Within HSE06 on r²SCAN geometries, a Zn atom (bonded to 4 O at 1.95 to 2.01 Å) in low-density amorphous InGaZnO4 (5.53 g/cm³) (defect-free, quenched sample 6) (remark: such values missed their lab check; a learned potential made the glass) is found to have a quadrupole coupling C_Q of ⁶⁷Zn of 14.6 MHz.